First-principles data

Within r²SCAN molecular dynamics, the recoil ejection of AlF from the surface of initially bare α-Al2O3(0001), then modified (O replaced by 2 F: 5.1 per nm²) (kick along the outward normal to the group AlF as a whole, which has 2 Al-O and 2 Al-F bonds to the surface and whose Al lies 1.15 Å below the highest atom, 1.37 nm² cell at 0 K) (remark: not checked against measurements; may be off, as the trajectory didn't conserve energy well; the threshold for a recoil of one of its atoms alone could be quite different) is found to have a threshold recoil energy at which the Al leaves as AlF3 of 7.46 eV.

Within r²SCAN+rVV10, the band of the rock of SiH3 bonded to O (2 modes per cell) at the reacting site after the step O-H* + SiH3(NiPr2) → O-SiH3* + HNiPr2 on alpha-cristobalite SiO2 (101) surface carrying 4.9 × 10¹⁴ single silanols/cm² (in-plane cell area of 1.6 nm²) (remark: not checked against measurements; the product may have lower forms; less sure, as it couples to atoms that were held) is found to have an IR intensity per cell with the field normal to the surface of 5.6 km/mol.

Within r²SCAN+rVV10, an otherwise bare amorphous InGaZnO4 slab carrying 6.0 adsorbed HCl per nm² (surface area of 1.16 nm² per cell) (remark: a rebuilt layer, which a real surface needn't reach; one patch of a glass that a learned potential made) is found to have a ΔV_vac relative to the unmodified surface, referenced to the bulk-like potential in the slab interior of 0.38 eV.

Within RPBE at r²SCAN's lattice, Si substituting for Zr in monoclinic zirconium oxide (space group #14) (C1-symmetric defect with net charge -1) is found to have an interatomic distance d_Si–O from the defect Si, averaged over 3 adjacent O atoms of 1.696 Å.

La substituting for Hf in ferroelectric orthorhombic hafnium dioxide (total magnetization (μB): 1 for q = 0, 0 for q = -1) was studied in DD-r²SCAN (remark: the same atoms are lower as another defect; such values missed their lab check), where its effective phonon energy ħΩ in charge state 0, along the 0/-1 configuration coordinate equals 29 meV, its Franck–Condon relaxation energy in charge state -1 after a vertical transition from charge state 0 equals 1.61 eV, its Huang–Rhys factor in charge state -1, starting from the geometry of charge state 0 equals 45, its effective phonon energy ħΩ in charge state -1, along the 0/-1 configuration coordinate equals 31 meV and its full width at half maximum of the emission band at 0 K for electron capture at charge 0 equals 0.64 eV.

Within r²SCAN+rVV10, the reaction Si-Si + NH3 → Si-NH2 + H-Si of one molecule with one Si-Si bond in silicon-rich amorphous SiN:H network in which H makes up 13% of the atoms (Si52N56H16 cell) (one 2.37 Å bond taken for a low-energy product, attacked Si (3 N and 1 Si neighbours) and leaving Si (3 N and 1 Si neighbours at 98°, 98° and 117° to the bond)) (remark: barely checked against measurements; the glass is a bond-switching model; other bonds change too; probably about 0.2 eV too low, to judge by coupled cluster on molecules) is found to have an ETS (vs. free gas + empty glass) of 3.05 eV.

A Ga atom (bonded to 4 O; 3.80 Å from the defect) at interstitial H (charge -1; as a hydroxyl; nearest metals Zn at 2.2 Å, Zn at 2.5 Å, Ga at 2.7 Å, Ga at 2.8 Å and Ga at 3.0 Å) in amorphous gallium zinc oxide with an atomic Ga:Zn ratio of 1:1 was studied in DFT (r2SCAN) (remark: not checked against measurements; a learned potential made the glass; metals trap two of the electrons; without the cell's charged background, about 0.2 eV higher per unit of positive charge; with the core hole its sign may differ), where its Ga 1s BE shift (initial state only) vs. mean Ga BE of the defect-free film equals 0.10 eV and its initial-state Ga 1s core-level binding energy shift relative to the same atom in the defect-free structure equals -0.09 eV.

C on Ge's site next to N on Ge's site in diamond-cubic Ge (space group Fd-3m) (at the measured lattice, charge -2, spin 1/2, about C1 symmetry, nucleus: Ge with 4 Ge at 2.45 to 2.48 Å, 4.32 Å from the atom with the most spin) was studied in PBEsol on HSE06 geometries (remark: probably depends on the cell's size; the isotropic part lacks core polarization), where its isotropic hyperfine coupling A_iso of the ⁷³Ge nucleus equals -5.58 MHz and its ⁷³Ge dipolar hyperfine constant T (A∥ = a_iso + 2T) equals -1.77 MHz.

the reaction Ru(C2H5)Cp(CO)2* → Ru(C2H5)(CO)2* + (Cp)* on Ru(10-15) precovered with 8.9 O per nm² (1.69 nm² cell) was studied in rev-vdW-DF2 (remark: this method missed its lab check on clean surfaces' barriers; the layer has a lower arrangement that the search missed; the layer rearranges into a higher form than its reference, and a lower one may exist; the search may have missed a lower arrangement of the layer; DFT didn't follow the whole path; it binds differently on the clean surface; the clean surface's value is doubtful), where its coverage-induced shift of the transition-state energy from its clean-surface value, both relative to the gas phase equals 2.65 eV.

P21/c-phase Hf0.5Zr0.5O2 with 12.5% of the cation sites taken by Ta and 6.25% of the anion sites taken by N (fully relaxed, single Hf14Zr14Ta4O60N4 SQS) was studied in DFT (r2SCAN) (remark: not checked against measurements), where its energy difference from the polar Pca2_1 phase, E − E(Pca2_1) equals -68.0 meV per formula unit.

An isolated [110] nanowire with a diameter of 0.57 nm, made of OsAl (space group #221) (wire stoichiometry Al4Os4, 8 atoms in the 1D unit cell, temperature 300 K, axial current flow) was studied in PBEsol on rescaled r²SCAN geometries (remark: not checked against measurements; partly reconstructed from the ideal cut; very sensitive to the Fermi level), where its ballistic Landauer conductance at μ − EF = -0.2 eV equals 2.06 G₀, its ballistic Landauer conductance at μ − EF = -0.1 eV equals 2.26 G₀, its ballistic Landauer conductance at μ − EF = +0.1 eV equals 1.27 G₀ and its ballistic Landauer conductance at μ − EF = +0.2 eV equals 3.61 G₀.

Within hybrid DFT (HSE06), a defect pair of a vacant N site and Mn substituting for Ga in wurtzite gallium(III) nitride (space group #186) (charge -1, spin 2, about C1 symmetry, nucleus: N with 4 Ga at 1.92 to 1.96 Å, 3.64 Å from the atom with the most spin) (remark: may be spin-contaminated) is found to have a ¹⁴N Fermi contact hyperfine constant of -4.24 MHz, a ¹⁴N anisotropic hyperfine constant b (A∥ = a + 2b) of -0.22 MHz, a ¹⁴N nuclear quadrupole coupling constant of -0.21 MHz, an asymmetry parameter of the electric-field-gradient (EFG) tensor of 0.65, a Voronoi spin population of the atom of -0.026 electrons and a s-orbital spin population in the atom's PAW sphere of -0.006 electrons.

Within ωB97M-V//ωB97X-D3(BJ), the gas-phase oxidative addition of CH4 to RhCl3 to form RhH(CH3)Cl3 is found to have an Eckart tunneling coefficient at the highest-lying TS of the triplet channel at 100 °C of 1, an Eckart tunneling coefficient at the highest-lying TS of the triplet channel at 200 °C of 1, an Eckart tunneling coefficient at the highest-lying TS of the triplet channel at 300 °C of 1 and an Eckart tunneling coefficient at the highest-lying TS of the triplet channel at 400 °C of 1.

bond scission in adsorbed CH3NC(CH3)N yielding CH3CNCH3* + N* on the Ni/Si termination of NiSi(010) (Miller indices for b < a < c) was studied in RPBE//rev-vdW-DF2, where its activation energy (Ea) relative to the adsorbed reactant state equals 1.15 eV.

An O atom (bonded to C, and to Zn of the surface; accepting an H bond from O) of intact adsorbed hexafluoroacetylacetone (enol) on fluorinated wurtzite ZnO(10-10), with 11.9 F per nm² (coverage 0.75 per nm²) was studied in PBEsol ΔSCF on r²SCAN+rVV10 geometries (remark: not checked against measurements; the surface is metastable, as it has a lower form; at best metastable, as a reacted form is lower; a bond of the surface opens; less sure, as electrons probably drifted into a level that the hole pulls down), where its O 1s binding energy shift with respect to O bonded to C in Hhfac vapor equals 0.36 eV.

Cu substituting for B in cubic boron arsenide (space group #216) (total magnetization (μB): 1 for q = -1, 0 for q = -2) was studied in DD-r²SCAN, where its transition level ε(−/2−) measured from the VBM equals 1.01 eV and its transition level ε(−/2−) measured down from the CBM equals 0.87 eV.